First-principles data

crystal	case	theory	remark	log10 of the uptake rate on H-terminated SiGe over that on SiO2 (400 °C)	log10 of the uptake rate on H-terminated SiGe over that on SiO2 (500 °C)	log10 of the uptake rate on H-terminated SiGe over that on SiO2 (600 °C)
Si0.5Ge0.5(100)-(2×1), with one H on each dimer atom versus amorphous SiO2 with 4.1 OH per nm²	initial uptake of Ge2H6 with no inhibitor, precursor supplied at 10 Pa	transition-state theory on HSE06-D3(BJ)//r²SCAN+rVV10 (no better than guessing on published processes)	r2SCAN+rVV10 missed its lab check on sticking probabilities; first steps on ideal surfaces, not a film's selectivity; one patch of a glass that a learned potential made; the slab has a lower form; this approach missed its lab check on selectivity	-1.0	-0.8	-0.6